Simulation summary

When Ca2MgSi2O7 (P-421m) is measured, the formation enthalpy is -3875.2 kJ/mol (298 K). Calculations on Ca2MgSi2O7 (space group P-421m) with DFT-LDA yield a heat of formation of -3.43 eV per atom.
With MACE-MPA-0 (machine-learned potential), we obtain for ordered MgSe0.8Te0.2 (space group No. 139) a heat of formation of -1.14 eV per atom.
Calculations on intermetallic Sc2AgZn (space group No. 63) with r2SCAN meta-GGA yield a heat of formation of -0.35 eV per atom.
With WC, we obtain for intermetallic Fe5Pt4Co (space group No. 123) (remark: doubtful: it includes the strain energy of another functional's geometry) a heat of formation of -0.17 eV per atom.
With r²SCAN+D3(BJ), we obtain for CaO3Sb (space group No. 148) a heat of formation of -2.21 eV per atom.
With MACE-MPA-0 (machine-learned potential), we obtain for the zirconium palladium platinum silicide ZrPd2PtSi4 (space group No. 6) a heat of formation of -0.55 eV per atom.
With r²SCAN+D3(BJ), we obtain for Re2S4Se2Ti (space group No. 156) a heat of formation of -0.63 eV per atom.
Calculations on the scandium indium gallium nitride Sc4In2GaN7 (space group No. 107) with PET-OMAD-S (machine-learned potential) yield a heat of formation of -1.13 eV per atom.
Calculations on the manganese vanadium selenide MnVSe3 (space group No. 11) with HSE06 hybrid DFT (remark: doubtful: it includes the strain energy of another functional's geometry) yield a heat of formation of -0.88 eV per atom.
Calculations on Br2ClMn (space group No. 40) with r²SCAN+rVV10 yield a heat of formation of -1.20 eV per atom.
Calculations on the thallium gallium fluoride TlGaF6 (space group No. 148) with SevenNet-0 (machine-learned potential) yield a heat of formation of -2.17 eV per atom.
With DFT (PBEsol), we obtain for ordered Ba1.5Sr0.5SnO4 (space group No. 38) a heat of formation of -2.49 eV per atom.
With rev-vdW-DF2, we obtain for ordered Hf0.8Zr0.2SeTe (space group No. 156) a heat of formation of -1.08 eV per atom.
With DFT (PBEsol), we obtain for CMn2Sc2Si2 (space group No. 12) (in the ferromagnetic phase) a heat of formation of -0.70 eV per atom.